Task: estimate the r²SCAN+rVV10 result for AlMe2Cl adsorbed on β-Si3N4(0001) with 6.0 Si-H and 6.0 NH per nm² (associative (non-dissociative) adsorption at 0.67 nm⁻²) (remark: not checked against measurements; counts from the monomer, though the vapour can be largely dimers).
Answer: adsorption energy, defined as E(adsorbate/surface) − E(surface) − E(free adsorbate) -1.14 eV